formula & case & functional & remark & C_Q (e²qQ/h) of ²H [MHz] & EFG tensor asymmetry \\
\hline
a-InGaZnO$_{4}$ (low density, 5.53 g/cc) & H atom (of a hydroxyl; nearest O at 0.970 and 2.29 Å; its O has Zn at 1.99 Å (which has 4 O), Ga at 2.07 Å (5 O), In at 2.22 Å (3 O)) at interstitial H (charge -1; as a hydroxyl; nearest metals Zn at 2.5 Å, Ga at 2.6 Å, In at 2.7 Å, Zn at 2.8 Å and Ga at 3.0 Å) & HSE06 on r2SCAN geometries & such values missed their lab check, which had only other elements; a learned potential made the glass; the structure isn't a minimum in HSE06; metals trap two of the electrons, and in HSE06 such forms are almost never as stable as charge +1; includes a lasting rearrangement of the glass & 0.285 & 0.02 \\